Calculated properties

According to LAK on r2SCAN geometries, an O vacancy with one H 3.9 Å away (charge 0; as H on metal; the missing O was bonded to 1 In and 2 Ga; the metals nearest to the vacant site are Ga at 1.8 Å, In at 1.8 Å, Ga at 2.3 Å, In at 3.3 Å and Ga at 3.5 Å) in In-Ga-O in the amorphous phase (In:Ga at. ratio 1:5) (remark: not checked against measurements; a learned potential made the glass; this form is never the stable one in HSE06) has a standard deviation of the full EPR spectrum due to In, Ga and H hyperfine splittings of 269.0 mT, an rms width of the whole ESR spectrum from In, Ga and H hyperfine coupling with the dominant nucleus omitted of 17.8 mT and a spin-density participation ratio normalised to a cell of about 180 atoms of 0.047. According to r2SCAN meta-GGA, an O vacancy with one H 4.1 Å away (charge 0; as H on metal; the missing O was bonded to 1 In, 1 Ga and 1 Zn; the metals nearest to the vacant site are In at 2.2 Å, Zn at 2.3 Å, In at 2.5 Å, Zn at 2.5 Å and Zn at 3.2 Å) in a-InGaZnO4 (cooling rate 3 K/ps) (remark: not checked against measurements; a learned potential made the glass; the structure isn't a minimum in HSE06; it may ionize in a larger cell; this form is never the stable one in HSE06) has a standard deviation of the full EPR spectrum due to In, Ga and H hyperfine splittings of 241.1 mT, an rms width of the whole ESR spectrum from In, Ga and H hyperfine coupling with the dominant nucleus omitted of 75.6 mT and a spin-density participation ratio normalised to a cell of about 170 atoms of 0.090. According to LAK on r2SCAN geometries, an O vacancy (charge +1) in a-In–Ga–Zn–O with cation ratio In:Ga:Zn = 2:1:1 (remark: not checked against measurements; a learned potential made the glass; such forms are almost never the stable ones; some sites may ionize in a larger cell) has an average overall EPR linewidth (standard deviation) from In, Ga and H hyperfine interactions for 25 sites of 214.0 mT, a minimum standard deviation of the full EPR spectrum due to In, Ga and H hyperfine coupling among 25 sites of 45.0 mT, a maximum standard deviation of the full EPR spectrum due to In, Ga and H hyperfine coupling among 25 sites of 420.7 mT and a site-to-site variability (1σ) of the overall EPR envelope width, taken as a standard deviation, from In, Ga and H hyperfine structure (25 sites) of 121.7 mT.